Simulation summary

TPSS predicts that a neutral H interstitial in TaV4Cr (space group F-43m) (24-atom cell, from the pure elements) (remark: doubtful: it includes the strain energy of another functional's geometry) has a defect formation enthalpy ΔHf of -0.43 eV.
r²SCAN+rVV10 gives the (010) surface of ZnSnAsP (space group Cc) (4.1 Å film) an electron affinity of 4.23 eV.
GGA-PBEsol gives NaBiS2 (010) (space group Fdd2, #43) (8.7 Å film) a surface formation energy of 0.32 J m-2.
HSE06@PBE predicts that Ga2AlSb3 (11-20) (space group P3m1, #156) (8.8 Å film) has a calculated band gap of 1.22 eV.
PBE+D3(BJ) predicts that the (001) surface of CdO (space group Fm-3m) (7.1 Å film) (remark: doubtful: it includes the strain energy of another functional's geometry) has a surface formation energy of 0.82 J m-2. In experiments on CdO (Fm-3m), the mean surface energy is 0.5 J/m² (rough surface enthalpy from heat of dissolution of powder, heat of solution calorimetry).
GGA-PBEsol predicts that CaWO4 (space group I4_1/a, #88) (remark: doubtful: it includes the strain energy of another functional's geometry) has a formation energy per atom of -2.75 eV/atom. As measured, it has a formation enthalpy of -1641 kJ/mol (tetragonal).
GGA-PBEsol predicts that NiAl3 (space group Pnma) has a N(E) within ~0.4 eV of EF of 0.277 states/eV per atom.
RPBE predicts that TiGeSi (001) (space group C2/c, #15) (6.5 Å film) (remark: doubtful: it includes the strain energy of another functional's geometry) has a surface formation energy of 1.49 J m-2.